Computed values

underdense amorphous InGaZnO$_4$ of density 4.75 g/cm³, O atom (neighbours Ga at 1.82 Å (which has 3 O), Ga at 1.89 Å (4 O), In at 2.22 Å (5 O); 2.98 Å from the defect) at an O vacancy (charge +2; the missing O was bonded to 1 Ga and 2 Zn; nearest metals Ga at 2.5 Å, Zn at 2.8 Å, Zn at 2.9 Å, In at 3.0 Å and Ga at 3.7 Å), broadening = 1 eV, energy calibrated to expt. ZnO peak
functional: r2SCAN with half a core hole
remark: such values missed their lab check; a learned potential made the glass
onset of the O K-edge absorption (where the cross-section reaches 0.25 Mb): 531.56 eV
centroid of the O K-edge absorption (over 528 to 548 eV): 538.82 eV
peak energy of the O K-edge absorption (1st of 5 peaks): 533.3 eV
peak energy of the O K-edge absorption (2nd of 5 peaks): 535.1 eV
peak energy of the O K-edge absorption (3rd of 5 peaks): 536.5 eV
peak energy of the O K-edge absorption (4th of 5 peaks): 539.5 eV